DFT results

When an O atom (neighbours Zn at 1.94 Å (which has 4 O), Zn at 2.08 Å (6 O), In at 2.10 Å (6 O), Zn at 2.13 Å (5 O)) in amorphous InGaZnO4 (defect-free, quenched sample 7, 1 eV broadening, energy scale calibrated to ZnO's measured peak) is calculated with r2SCAN with a full core hole (remark: not checked against measurements; a learned potential made the glass), the maximum cross-section σ_max of the 1st of 4 O K-edge absorption peaks is 1.03 Mb, the absolute height of the 2nd of 4 peaks in the oxygen K-edge absorption spectrum is 0.84 Mb, the σ_peak (O K-edge XAS, peak 3 of 4) is 0.76 Mb and the maximum cross-section of the 4th of 4 peaks in the O K-edge absorption spectrum is 0.44 Mb.
When the reaction SiH3(g) + H* → SiH4(g) (abstraction by a radical) at a surface Si atom at a step's edge on H-terminated Si(001)-(2×1) with nonrebonded SB steps (4.73 nm² simulation cell) is calculated with transition-state theory on HSE06-D3(BJ)//r2SCAN+rVV10 with a ωB97M-V cluster correction (remark: r2SCAN+rVV10 missed its lab check on barriers; a barrierless path may exist; the surface has already gained unpaired spins), the log10 of the rate coefficient in s⁻¹ for crossing the barrier out of the adsorbed state at 400 °C is 12.2.
We ran DFT (r2SCAN) on an O atom (bonded to 2 In and 2 Zn; 2.71 Å from the defect) at an O vacancy holding two H (charge 0; as two H on metals; the missing O was bonded to 2 In and 2 Zn; nearest metals Zn at 1.9 Å, Zn at 2.3 Å, In at 2.4 Å, In at 2.6 Å and Zn at 2.7 Å) in amorphous indium zinc oxide with an atomic In:Zn ratio of 1:3 (remark: such values missed their lab check; a learned potential made the glass; includes a lasting rearrangement of the glass) and found that its electric quadrupole coupling constant C_Q of the O-17 nucleus is -3.53 MHz and its quadrupolar asymmetry parameter η_Q is 0.89.
When the gas-phase dissociative electron attachment e⁻ + CoCl(OH) → CoCl + OH⁻ is calculated with PBE0-D3(BJ)//ωB97X-D3(BJ) (remark: not checked against measurements), the thermodynamic threshold energy at 0 K is 2.48 eV.
When gaseous GaH(AsH3) (name: (arsine)hydridogallium) is calculated with ωB97X-D3(BJ), the ZPE correction is 0.768 eV, the lowest harmonic wavenumber ν̃_min is 57 1/cm and the maximum harmonic vibrational wavenumber is 2310 1/cm.
We ran scalar-relativistic Hartree-Fock on a pair of neutral Mo and Hg atoms in vacuum (zero of energy at infinitely separated atoms, lowest electronic state obtained) (remark: not checked against measurements) and found that its interaction potential at an internuclear distance of 2.6 Å is 0.760 eV and its interaction potential at an internuclear distance of 2.8 Å is 0.367 eV.
We ran harmonic transition-state theory on r2SCAN+rVV10//rev-vdW-DF2 on CH3CH(CH3)NCCH(ads) → CH3C(CH3)NCCH(ads) + H(ads) on CoSi(100) with mixed Co/Si termination (remark: the same calculation in rev-vdW-DF2 missed its lab check on barriers; the slab's lower magnetic state isn't used) and found that its log10 k_f(200 °C) in s⁻¹ is 2.1, its log10 k_f(300 °C) in s⁻¹ is 3.9, its log10 k_f(400 °C) in s⁻¹ is 5.3 and its lg(k_rev/s⁻¹) at 300 °C, site-normalised, unit coverages is 9.2.
We ran RPBE//rev-vdW-DF2 on CO* on Mo(321) (remark: the same calculation in rev-vdW-DF2 missed its lab check) and found that its ΔE_ads (negative for stable adsorption) is -1.59 eV and its formation energy relative to CH4(g), H2O(g) and H2(g) is 1.13 eV.
When the gas-phase dissociative ionization e⁻ + AsH2(SMe) → AsH2⁺ + SMe + 2 e⁻ is calculated with ωB97M-V//ωB97X-D3(BJ) (remark: not checked against measurements), the thermodynamic threshold energy at 0 K is 11.73 eV.
We ran r2SCAN-D4//ωB97X-D3(BJ) on the gas-phase dissociative electron attachment e⁻ + InMe2(OtBu) → InMe2 + OtBu⁻ (remark: not checked against measurements) and found that its thermodynamic threshold energy at 0 K is 1.55 eV.
When a surface Si atom (bonded to 3 O, and to O of the adsorbate; 1.4 Å below the adsorbate-free surface's top heavy atom) beside the adsorbed product of the step OH* + CF3COOH → O2CCF3* + H2O on α-cristobalite SiO2(101) with 4.9 single silanols per nm² (coverage 0.61 per nm²) is calculated with PBEsol ΔSCF on r2SCAN+rVV10 geometries (remark: its lab check passed, but had no case like this; the product may have lower forms), the silicon 2p3/2 ionisation energy referred to the adsorbate-free surface's vacuum level after calibration against a single measured line is 108.80 eV and the ΔE_B(Si 2p3/2) relative to the substrate line is 0.40 eV.
When Cu diffusion along the Σ3 (112)[1-10] symmetric tilt grain boundary in fcc Al is calculated with DFT (r2SCAN) (remark: this method missed its lab check), the solute segregation energy from the preferred site in bulk aluminum (negative for binding) is -0.23 eV.